Calculated properties

Q: What does DFT-PBEsol give for Sr$_2$MgSe$_3$ [Immm]?
A: The formation energy is -1.7 eV per atom.

Task: estimate the revTPSS result for LaAg$_2$Ga$_2$ [I4/mmm] (remark: doubtful: it includes the strain energy of another functional's geometry).
Answer: formation energy -0.4 eV per atom

Task: estimate the DFT-r2SCAN result for Pt5GeSi3 [Amm2].
Answer: formation energy -0.3 eV per atom

Task: estimate the r2SCAN+SOC result for CaIrGe$_3$ [I4mm].
Answer: formation energy -0.5 eV per atom

Q: What does DFT-HSE06 give for BaAg$_2$SiSe$_2$Te$_2$ [C2]?
A: The formation energy is -0.8 eV per atom.

Q: What does DFT-r2SCAN give for TaNb$_5$Te$_6$ [P-62m]?
A: The formation energy is -0.1 eV per atom.

Q: What does AM05 give for LaAsO$_3$ [R3m] (remark: doubtful: it includes the strain energy of another functional's geometry)?
A: The formation energy is -2.3 eV per atom.

Task: estimate the DFT (LDA) result for Sn2GeSi5 [Cmm2] (remark: doubtful: it includes the strain energy of another functional's geometry).
Answer: formation energy 0.1 eV per atom